Computed values

Co3 Ni1 Si8 in Pmmm, No. 47, neutral Co-site vacancy (VCo) (site 2 of 2), 24-atom cell, from the pure elements by DFT (r2SCAN) => formation energy 2.6 eV
N1 W1 in P63mc, No. 186 by r2SCAN+rVV10 => density of states within about 0.4 eV of the Fermi level 0.652 states/eV per atom
Ge1 Si7 in R3, No. 146, P atom occupying a Ge lattice site (PGe), 1 in 4 by GFN1-xTB (tight binding) => density of states within about 0.4 eV of the Fermi level 0.224 states/eV per atom
Pb4HfTiSn2O12 in I4mm by LAK => computed band gap 3.0 eV
Mo1 N3 W2 in P31c, No. 159, Sn atom occupying a W lattice site (SnW) (site 1 of 2), 1 in 12 by DFT (r2SCAN) => density of states within about 0.4 eV of the Fermi level 0.425 states/eV per atom
Mg3 O7 Zn4 in R3m, No. 160, neutral Zn-site vacancy (VZn) (site 2 of 4), 42-atom cell by vdW-DF-cx => net spin moment of the cell 1.987 μB, largest spin moment on one atom 0.397 μB
Ni2GeSi in Pmc21, (010) surface, 11.3 Å film by DFT (PBEsol) => surface energy 2.3 J/m²
Ga2 S4 Zn1 in R-3m, No. 166, isolated sheet, 1 layer by HSEsol => ionization potential 5.9 eV
CoNi3Si8 in Pm-3m by DFT (r2SCAN) => density of states within about 0.4 eV of the Fermi level 0.160 states/eV per atom
HfTi4N5 in R-3m by DFT (r2SCAN) => formation energy -1.9 eV per atom
Cu1 Na1 S4 Y2 in Cmcm, No. 63 by DFT (PBEsol) (remark: doubtful) => mean electronic relative permittivity 6.954
Ge7 Si1 in P3m1, No. 156 by HSEsol => computed widest gap near the Fermi level 0.687 eV, computed gap between filled and empty levels 0.687 eV
Hf1 Se6 Zr2 in R-3, No. 148, isolated sheet, 4 layers by HSE06@PBE => ionization potential 6.0 eV
Mo3 S1 Se4 Te1 in Cm, No. 8, isolated sheet, 2 layers by PBE+D3(BJ) (remark: doubtful) => electron affinity 4.4 eV
Al2 As1 Sb1 in P3m1, No. 156 by PBE+D3(BJ) => computed band gap 0.3 eV
NbSe2, neutral Se vacancy in a sheet, 36-atom cell, Se-rich by PET-OMat-S (machine-learned potential) => formation energy 1.5 eV
Al3 As3 Ga1 In1 P2 in Cm, No. 8 by PBE+D3(BJ) => hole mass (harmonic mean over directions) 0.202 m_e
Ge1 N4 Si2 in P1, No. 1, neutral Ge interstitial (Ge_i), 28-atom cell by DFT (r2SCAN) => largest shift of a host atom 0.280 Å
As2 Se3 in R-3m, No. 166, isolated sheet, 1 layer by DFT (LDA) => ionization potential 5.6 eV
Ag3 F8 H4 Li1 in R-3m, No. 166 by DFT (PBEsol) => elastic constant C44 3.56 GPa, energy of mixing from AgHF2 and LiHF2 in the R-3m structure 14.61 meV/atom
Cu1 Ni3 Pt2 in P2/m, No. 10 by PET-OMat-S (machine-learned potential) => lowest optical phonon at the zone centre (negative if imaginary) 70.79 cm⁻¹
Pb6 S5 Se1 (010) in C2/m, No. 12, 6.3 Å film by RPBE (remark: doubtful: it includes the strain energy of another functional's geometry) => surface energy 0.4 J/m²
Bi2 Te3, Br atom occupying a Te lattice site (BrTe) (3-fold site) in a sheet, 8.33% Br by DFT (PBEsol) (remark: doubtful: the moment doesn't fit the electron count, so bands are partly filled on this k-mesh) => net spin moment of the cell 0.540 μB, largest spin moment on one atom 0.028 μB
C1 N3 Ta2 W2 in P3m1, No. 156 by DFT (r2SCAN) => density of states within about 0.2 eV of the Fermi level 0.237 states/eV per atom